At the r2SCAN+rVV10 level, a single Cu adatom at an Zn-substituted A-type step of Cu(111), with every second edge atom replaced by Zn (remark: this method missed its lab check on metal adatoms; the added element's arrangement is assumed) shows an adsorption energy at the step's foot, from the free atom (negative if bound) of -3.838 eV.
At the r2SCAN+rVV10 level, a single Mo adatom at a type-A step edge (square microfacet) of Co(0001) (remark: this method missed its lab check on metal adatoms; functionals disagree on its spin) shows an adsorption energy at the step's foot, from the free atom (negative if bound) of -4.136 eV.
According to r2SCAN+rVV10, Rh/Rh(111), single adatom at a B-type step with alternating Rh and Si edge atoms (remark: this method missed its lab check on metal adatoms; the slab's magnetism may be an artefact; the added element's arrangement is assumed) has an adsorption energy at the step's foot, from the free atom (negative if bound) of -5.347 eV.